First-principles data

SCAN+rVV10 gives Zn2Sc2S2Se3 in P-3m1 (keeping the Zn2Al2S2Se3 lattice) a calculated minimum direct band gap of 0.896 eV.
GW (G0W0@PBEsol) predicts that C8H10N2 in P21/c (at 2 GPa) has a calculated minimum direct band gap of 8.967 eV.
GW (G0W0@r2SCAN) gives Ga6S2OSe6 in Imm2 (keeping the Al6S2OSe6 lattice) a calculated minimum direct band gap of 3.109 eV.
r2SCAN+D3(BJ) predicts that C18H4F4N4Te4 in P-1 has a calculated minimum direct band gap of 1.264 eV.
HLE17 predicts that In3Y4BN8 in P3m1 has a calculated minimum direct band gap of 0.426 eV.
SOGGA11 predicts that PbH3BrClF in Pnma has a calculated minimum direct band gap of 2.849 eV.
HSE06 gives Pb4SnSe3Te2 in I4mm (-1% biaxial strain in the (001) plane) a calculated minimum direct band gap of 0.633 eV, a strain energy Es of 1.882 meV atom⁻¹ and a mean in-plane normal stress in the tension-positive convention of -1.341 GPa.
HSE06 predicts that Be3CdZn3S7 in R3m has a calculated minimum direct band gap of 2.979 eV.
LDA gives α-quartz GeO2 a calculated minimum direct band gap of 3.572 eV. In the lab, GeO2 (P3121) shows a band gap of 6.6 eV (hexagonal, quartz type).
optB88-vdW gives CaSrTi2O6 in I-42m (P = 4 GPa) a calculated minimum direct band gap of 2.264 eV.
LDA predicts that Ga8Te5Se3 in Pm (Pm order with 47% unlike pairs) (remark: doubtful: the result may owe much to the strain of another method's geometry) has a calculated minimum direct band gap of 0.346 eV.
HSE06 predicts that InGaB4As6 in Cm ([001] axis strained uniaxially by -1%) has a calculated minimum direct band gap of 1.072 eV, a strain energy Es of 1.247 meV atom⁻¹ and a uniaxial stress (tension positive) of -2.239 GPa.